{"compound": "Na2AuZn3", "space_group": "R-3m", "method": "r2SCAN meta-GGA", "states at Fermi level with spin-orbit coupling [per eV per atom]": 0.47}
{"compound": "Nb₂V₂W intermetallic", "space_group": "#63", "method": "r2SCAN meta-GGA", "states at Fermi level with spin-orbit coupling [per eV per atom]": 1.00, "cohesive energy with spin-orbit coupling [eV/atom]": 5.90}
{"compound": "Mg₂AuGa intermetallic", "space_group": "#11", "method": "r2SCAN meta-GGA", "states at Fermi level with spin-orbit coupling [per eV per atom]": 0.34}
{"compound": "scandium telluride Sc₅Te", "space_group": "#8", "method": "r2SCAN meta-GGA", "states at Fermi level with spin-orbit coupling [per eV per atom]": 0.71}
{"compound": "lead osmium oxide PbOsO₃", "space_group": "#227", "method": "r2SCAN meta-GGA", "states at Fermi level with spin-orbit coupling [per eV per atom]": 0.41}
{"compound": "Mg₄Ag₅Au intermetallic", "space_group": "#12", "method": "r2SCAN meta-GGA", "states at Fermi level with spin-orbit coupling [per eV per atom]": 0.27}
{"compound": "Ir₄Pt intermetallic", "space_group": "#87", "method": "r2SCAN meta-GGA", "states at Fermi level with spin-orbit coupling [per eV per atom]": 0.98, "cohesive energy with spin-orbit coupling [eV/atom]": 6.09}
{"compound": "MnRhPtAl intermetallic", "space_group": "#119", "method": "r2SCAN meta-GGA", "states at Fermi level with spin-orbit coupling [per eV per atom]": 0.15, "cohesive energy with spin-orbit coupling [eV/atom]": 5.19}
{"compound": "Pt₃Cd₂Ga intermetallic", "space_group": "#166", "method": "r2SCAN meta-GGA", "states at Fermi level with spin-orbit coupling [per eV per atom]": 0.23}
{"compound": "gadolinium scandium gold germanide GdScAu₂Ge₂", "space_group": "#156", "method": "r2SCAN meta-GGA", "states at Fermi level with spin-orbit coupling [per eV per atom]": 0.15}
{"compound": "yttrium iridium aluminum boride YIr₂AlB", "space_group": "#63", "method": "r2SCAN meta-GGA", "states at Fermi level with spin-orbit coupling [per eV per atom]": 0.38, "cohesive energy with spin-orbit coupling [eV/atom]": 6.20}
{"compound": "lanthanum gold zinc silicide LaAu₂ZnSi", "space_group": "#119", "method": "r2SCAN meta-GGA", "states at Fermi level with spin-orbit coupling [per eV per atom]": 0.39}